DFT results

Sc2CrTeO8 (space group #65), evaluated at temperature T = 300 K by r2SCAN => wavenumber below which modes carry 50% of the heat in a polycrystal with 100 nm grains 124 cm-1, wavenumber below which modes carry 90% of the heat in a polycrystal with 100 nm grains 311 cm-1
MnAlCrO4 spinel (space group #74), evaluated at temperature T = 600 K by r2SCAN+U => wavenumber below which modes carry 50% of the heat in a polycrystal with 100 nm grains 116 cm-1, wavenumber below which modes carry 90% of the heat in a polycrystal with 100 nm grains 322 cm-1
GdSF (space group #129), evaluated at temperature T = 600 K by r2SCAN => wavenumber below which modes carry 50% of the heat in a polycrystal with 100 nm grains 77 cm-1, wavenumber below which modes carry 90% of the heat in a polycrystal with 100 nm grains 233 cm-1
Al2O3 (space group C2/m), at 300 K by r2SCAN => wavenumber below which modes carry 50% of the heat in a polycrystal with 100 nm grains 154 cm-1, wavenumber below which modes carry 90% of the heat in a polycrystal with 100 nm grains 458 cm-1